DFT results

Q: What does HSE06 give for orthorhombic osmium aluminum phosphide (OsAlP) (Aea2)?
A: The calculated band gap is 1.22 eV.

Q: What does r²SCAN+rVV10 give for rhombohedral LiMgTiWO6 (R3)?
A: The size of the spin polarisation at Fermi level is 94 % and the lead of parallel spins over the best other order is 7 meV per magnetic atom.

Q: What does AMSET without the carriers' screening of phonons (r²SCAN's bands fitted to HSE06's, with spin-orbit coupling) give for BaGe2As2 (P42mc) (temperature: 300, bands: hse06, carriers: holes, doping: 19)?
A: The mobility of holes at 300 K by AMSET is 138 cm²/(V s), the mobility of holes at 300 K by AMSET along the second-best axis is 141 cm²/(V s), the share of polar phonons in the pure crystal's scattering of holes at 300 K is 100 %, the rate at which polar phonons scatter holes in the pure crystal at 300 K is 43.9 per ps, the mobility with 10¹⁹ holes per cm³ at 300 K by AMSET is 107 cm²/(V s) and the conductivity with 10¹⁹ holes per cm³ at 300 K by AMSET is 172 S/cm.

Task: estimate the LDA result for U2Mo (P6/mmm).
Answer: bulk modulus 209 GPa

Q: What does r2SCAN give for tetragonal magnesium ruthenium oxide (MgRu2O6) (P4_2/mnm)?
A: The formation energy is -1.53 eV/atom.

Task: estimate the phonons alone in r²SCAN, at 300 K result for Ti4GeB4N (P63/mmc).
Answer: mean free path of electrons at 300 K in r2SCAN 5.3 nm

Task: estimate the r²SCAN+U result for K5CuO2(O2) (Cc).
Answer: shear modulus 15 GPa and Young's modulus 39 GPa

Q: What does r²SCAN+rVV10 give for orthorhombic Pd-Pt compound Pd2Pt(012) (Immm)?
A: The surface energy is 2.09 J/m2.

Task: estimate the r²SCAN+rVV10 result for PbIn4Te3 (I4/mcm).
Answer: density 7.13 g/cm³, energy above competing phases 71 meV/atom, cohesive energy 2.92 eV/atom and states at Fermi level 0.059 per eV per atom

Task: estimate the r2SCAN result for triclinic Cu9Be4AuSi4B2S20 (P1).
Answer: density 4.03 g/cm³, energy above competing phases 39 meV/atom and cohesive energy 4.23 eV/atom

Q: What does r2SCAN give for monoclinic LiBaMgGaGeN4 (P2/m)?
A: The formation energy is -0.65 eV/atom.

Task: estimate the DD-r²SCANH with spin-orbit coupling result for orthorhombic ordered Ga0.5Al0.5N (Pmn2_1).
Answer: calculated band gap 4.80 eV

Q: What does r²SCAN+U give for Ni7O6(SeO4) (R-3m)?
A: The volume is 9.9 Å³/atom.

Task: estimate the LDA result for orthorhombic Mo2C(102).
Answer: surface energy 3.17 J/m2

Q: What does r2SCAN give for orthorhombic nickel tin arsenide (Ni2SnAs) (Pmmn)?
A: The volume is 15.4 Å³/atom.

Q: What does r2SCAN give for monoclinic Ba3Ca2Ge2N6 (C2/m)?
A: The net magnetic moment is 0.00 μB/atom.

Task: estimate the r²SCAN+rVV10 result for trigonal PoTe (P3_221).
Answer: volume 35.8 Å³/atom

Q: What does PBEsol give for HfO2 (P42/nmc)?
A: The static dielectric constant is 83.9.
Experiment gives HfO2 (phase not stated) a static permittivity of 24.

Task: estimate the r2SCAN result for rhombohedral ruthenium aluminum silicide (Ru4AlSi3) (R-3m) (spin-orbit: if heavy).
Answer: phonon-limited resistivity at 300 K along the best direction in r2SCAN, with any correction for spin-orbit coupling 5.84 μΩ cm, ratio of the highest to the lowest resistivity by direction in r2SCAN, with any correction for spin-orbit coupling 1.20, phonon-limited resistivity at 77 K by Ziman's formula in r2SCAN, with any correction for spin-orbit coupling 1.00 μΩ cm, rise of the phonon-limited resistivity with temperature at 300 K in r2SCAN, with any correction for spin-orbit coupling 0.372 % per K, Drude lifetime of the electrons at 300 K in r2SCAN, with any correction for spin-orbit coupling 23.9 fs and plasma energy in r2SCAN, with any correction for spin-orbit coupling 5.75 eV

Q: What does r2SCAN give for cubic Ta-Ir-Sn compound TaIrSn (F-43m) (temperature: 300)?
A: The lattice thermal conductivity in its best direction at 300 K by the Boltzmann equation in r2SCAN is 21.47 W/(m K), the mean lattice thermal conductivity with one isotope of each element at 300 K by the Boltzmann equation in r2SCAN is 21.89 W/(m K), the share of the heat-carrying phonons' scattering that is by four-phonon collisions at 300 K by the Boltzmann equation in r2SCAN is 4.7 %, the free path beyond which half of the heat is carried at 300 K by the Boltzmann equation in r2SCAN is 64.9 nm, the lattice thermal conductivity along a at 300 K by the Boltzmann equation in r2SCAN is 21.47 W/(m K) and the lattice thermal conductivity along b at 300 K by the Boltzmann equation in r2SCAN is 21.47 W/(m K).

Task: estimate the r²SCAN+rVV10 result for orthorhombic In4Te2Se (Pnnm).
Answer: density 6.19 g/cm³ and cohesive energy 3.04 eV/atom

Q: What does r²SCAN+rVV10 give for orthorhombic manganese aluminum silicide (MnAlSi) (Fdd2)?
A: The bulk modulus is 123 GPa.

Q: What does r2SCAN give for tetragonal lithium gallium nitride (Li5GaN4) (I-4m2)?
A: The formation energy is -0.47 eV/atom.

Q: What does r²SCAN+rVV10 give for Be13SnTe14 (P3m1)?
A: The volume is 23.2 Å³/atom.